Simulation summary

HSE06 on r2SCAN+rVV10 geometries run on polar orthorhombic (Pca21) Hf0.5Zr0.5O2 with Sr on 3.12% of the cation sites and compensating vacancies on 1.56% of the O sites, clamped to the polar phase's (111) plane at -3% biaxial strain, in its own lowest orientation, one quasi-random Zr16Hf15SrO63 cell (remark: not checked against measurements) finished: energy above the polar Pca2_1 film = -0.3 meV per formula unit
LDA run on Ce-doped tetragonal HfO2 (P42/nmc) with 12.5% of the cation sites substituted, clamped to the polar phase's (001) plane at 0% biaxial strain, in its own lowest orientation, one quasi-random Hf28Ce4O64 cell (remark: the same calculation in r2SCAN+rVV10 missed its lab check; the tetragonal cell is distorted, and is tetragonal only on average) finished: energy above the polar Pca2_1 film = 43.4 meV per formula unit
PBEsol run on polar orthorhombic (Pca21) Hf0.5Zr0.5O2 with La on 12.5% of the cation sites and compensating vacancies on 3.12% of the O sites, clamped to the polar phase's (001) plane at +2% biaxial strain, in its own lowest orientation, one quasi-random Hf14Zr14La4O62 cell (remark: not checked against measurements; the polar phase is strongly distorted; the best-oriented polar phase is strongly distorted) finished: energy above the polar Pca2_1 film = -11.2 meV per formula unit
HSE06 on r2SCAN+rVV10 geometries run on Y:Hf0.5Zr0.5O2 in the antipolar Pbca phase, 12.5 cation% Y, with compensating V_O on 3.12% of O sites, clamped to the polar phase's (001) plane at 0% biaxial strain, in its own lowest orientation, one quasi-random Hf14Zr14Y4O62 cell (remark: not checked against measurements) finished: energy above the polar Pca2_1 film = 1.2 meV per formula unit
r2SCAN+rVV10 run on polar orthorhombic (Pca21) HfO2 with In on 6.25% of the cation sites and compensating vacancies on 1.56% of the O sites, clamped to the polar phase's (111) plane at +2% biaxial strain, in its own lowest orientation, one quasi-random Hf30In2O63 cell (remark: not checked against measurements) finished: energy above the polar Pca2_1 film = 0.0 meV per formula unit
r²SCAN run on tetragonal (P42/nmc) ZrO2 with Ce on 12.5% of the cation sites, clamped to the polar phase's (111) plane at -2% biaxial strain, in its own lowest orientation, one quasi-random Zr28Ce4O64 cell (remark: the same calculation in r2SCAN+rVV10 missed its lab check) finished: energy above the polar Pca2_1 film = -4.3 meV per formula unit
LDA run on Mg:Hf0.5Zr0.5O2 in the antipolar Pbca phase, 3.12 cation% Mg, with compensating V_O on 1.56% of O sites, clamped to the polar phase's (001) plane at +3% biaxial strain, in its own lowest orientation, one quasi-random Zr16Hf15MgO63 cell (remark: not checked against measurements) finished: energy above the polar Pca2_1 film = -32.3 meV per formula unit
r2SCAN+rVV10 run on polar orthorhombic (Pca21) ZrO2 with Ga on 6.25% of the cation sites and compensating vacancies on 1.56% of the O sites, clamped to the polar phase's (001) plane at +1% biaxial strain, in its own lowest orientation, one quasi-random Zr30Ga2O63 cell (remark: not checked against measurements) finished: energy above the polar Pca2_1 film = -4.3 meV per formula unit
r²SCAN run on antipolar orthorhombic (Pbca) ZrO2 with Be on 3.12% of the cation sites and compensating vacancies on 1.56% of the O sites, clamped to the polar phase's (111) plane at -2% biaxial strain, in its own lowest orientation, one quasi-random Zr31BeO63 cell (remark: not checked against measurements) finished: energy above the polar Pca2_1 film = -23.1 meV per formula unit
PBEsol run on polar Pca2₁ phase of HfO2 with 6.25 cat.% Al and 6.25 cat.% Ta, clamped to the polar phase's (001) plane at -2% biaxial strain, in its own lowest orientation, one quasi-random Hf28Al2Ta2O64 cell (remark: not checked against measurements) finished: energy above the polar Pca2_1 film = -14.6 meV per formula unit
r²SCAN run on polar orthorhombic (Pca21) HfO2 with La on 6.25% of the cation sites and compensating vacancies on 1.56% of the O sites, clamped to the polar phase's (111) plane at -3% biaxial strain, in its own lowest orientation, one quasi-random Hf30La2O63 cell (remark: not checked against measurements) finished: energy above the polar Pca2_1 film = -1.5 meV per formula unit
r²SCAN run on HfO2 with the monoclinic P21/c structure, Lu acceptors on 6.25% of the cation sublattice, O-site vacancies (1.56%) providing charge compensation, clamped to the polar phase's (111) plane at +2% biaxial strain, in its own lowest orientation, one quasi-random Hf30Lu2O63 cell (remark: not checked against measurements) finished: energy above the polar Pca2_1 film = -13.6 meV per formula unit
HSE06 on r2SCAN+rVV10 geometries run on polar orthorhombic (Pca21) ZrO2 with Ba on 6.25% of the cation sites and compensating vacancies on 3.12% of the O sites, clamped to the polar phase's (111) plane at +2% biaxial strain, in its own lowest orientation, one quasi-random Zr30Ba2O62 cell (remark: not checked against measurements; the polar phase is strongly distorted; the best-oriented polar phase is strongly distorted) finished: energy above the polar Pca2_1 film = 0.0 meV per formula unit
LDA run on monoclinic (P21/c) HfO2 with Gd on 6.25% of the cation sites and compensating vacancies on 1.56% of the O sites, clamped to the polar phase's (111) plane at -1% biaxial strain, in its own lowest orientation, one quasi-random Hf30Gd2O63 cell (remark: not checked against measurements; the monoclinic phase is strongly distorted) finished: energy above the polar Pca2_1 film = 31.8 meV per formula unit
PBEsol run on Mg:Hf0.5Zr0.5O2 in the antipolar Pbca phase, 6.25 cation% Mg, with compensating V_O on 3.12% of O sites, clamped to the polar phase's (001) plane at +2% biaxial strain, in its own lowest orientation, one quasi-random Hf15Zr15Mg2O62 cell (remark: not checked against measurements) finished: energy above the polar Pca2_1 film = -19.5 meV per formula unit
LDA run on orthorhombic antipolar Hf0.5Zr0.5O2 (space group No. 61, Pbca) containing titanium on 12.5% of its cation sites, clamped to the polar phase's (001) plane at -2% biaxial strain, in its own lowest orientation, one quasi-random Hf14Zr14Ti4O64 cell (remark: not checked against measurements) finished: energy above the polar Pca2_1 film = -39.7 meV per formula unit
r²SCAN run on charge-compensated Ca-doped tetragonal ZrO2 (P42/nmc) with Ca on 6.25% of cation sites and vacancies on 3.12% of O sites, clamped to the polar phase's (111) plane at 0% biaxial strain, in its own lowest orientation, one quasi-random Zr30Ca2O62 cell (remark: the same calculation in r2SCAN+rVV10 missed its lab check; the polar phase is strongly distorted; the tetragonal cell has distorted in this method) finished: energy above the polar Pca2_1 film = -13.6 meV per formula unit
LDA run on monoclinic (P21/c) ZrO2 with Gd on 12.5% of the cation sites and compensating vacancies on 3.12% of the O sites, clamped to the polar phase's (001) plane at 0% biaxial strain, in its own lowest orientation, one quasi-random Zr28Gd4O62 cell (remark: not checked against measurements; a more distorted form of the stress-free polar phase is lower) finished: energy above the polar Pca2_1 film = -21.8 meV per formula unit
PBEsol run on Mg:HfO2 in the antipolar Pbca phase, 6.25 cation% Mg, with compensating V_O on 3.12% of O sites, clamped to the polar phase's (111) plane at 0% biaxial strain, in its own lowest orientation, one quasi-random Hf30Mg2O62 cell (remark: not checked against measurements) finished: energy above the polar Pca2_1 film = -8.4 meV per formula unit
PBEsol run on polar orthorhombic (Pca21) Hf0.5Zr0.5O2 with Be on 3.12% of the cation sites and compensating vacancies on 1.56% of the O sites, clamped to the polar phase's (001) plane at +2% biaxial strain, in its own lowest orientation, one quasi-random Zr16Hf15BeO63 cell (remark: not checked against measurements) finished: energy above the polar Pca2_1 film = -14.8 meV per formula unit
r²SCAN run on t-ZrO2 (P42/nmc) with 3.12% N on the anion sites and 1.56% compensating O vacancies (per O site), clamped to the polar phase's (001) plane at +2% biaxial strain, in its own lowest orientation, Zr32O61N2 cell (remark: the same calculation in r2SCAN+rVV10 missed its lab check; the tetragonal cell is distorted, and is tetragonal only on average) finished: energy above the polar Pca2_1 film = -26.9 meV per formula unit
HSE06 on r2SCAN+rVV10 geometries run on charge-compensated Y-doped tetragonal HfO2 (P42/nmc) with Y on 12.5% of cation sites and vacancies on 3.12% of O sites, clamped to the polar phase's (111) plane at +2% biaxial strain, in its own lowest orientation, one quasi-random Hf28Y4O62 cell (remark: the same calculation in r2SCAN+rVV10 missed its lab check; the tetragonal cell is distorted, and is tetragonal only on average) finished: energy above the polar Pca2_1 film = -8.1 meV per formula unit
r2SCAN+rVV10 run on Hf0.5Zr0.5O2 with the monoclinic P21/c structure, Zn acceptors on 3.12% of the cation sublattice, O-site vacancies (1.56%) providing charge compensation, clamped to the polar phase's (111) plane at 0% biaxial strain, in its own lowest orientation, one quasi-random Zr16Hf15ZnO63 cell (remark: not checked against measurements; the monoclinic phase is strongly distorted) finished: energy above the polar Pca2_1 film = 45.2 meV per formula unit
LDA run on charge-compensated Er-doped tetragonal HfO2 (P42/nmc) with Er on 6.25% of cation sites and vacancies on 1.56% of O sites, clamped to the polar phase's (001) plane at 0% biaxial strain, in its own lowest orientation, one quasi-random Hf30Er2O63 cell (remark: the same calculation in r2SCAN+rVV10 missed its lab check; the tetragonal cell is distorted, and is tetragonal only on average) finished: energy above the polar Pca2_1 film = 40.5 meV per formula unit